Calculated properties

Task: estimate the r2SCAN meta-GGA result for an In atom (bonded to 6 O; to 4 O without the defect; 2.63 Å from the defect) at interstitial H (charge +1; as a hydroxyl; nearest metals Zn at 2.6 Å, In at 2.6 Å, In at 2.7 Å, Ga at 3.3 Å and Ga at 3.6 Å) in a-InGaZnO4 (low density, 4.75 g/cc) (remark: not checked against measurements; a learned potential made the glass; includes a lasting rearrangement of the glass; without the cell's charged background, about 0.2 eV higher per unit of positive charge; with the core hole its sign may differ).
Answer: initial-state In 1s binding-energy shift (relative to its element's mean in the defect-free film) 0.78 eV and initial-state In 1s binding-energy shift (relative to the same atom without the defect) 0.36 eV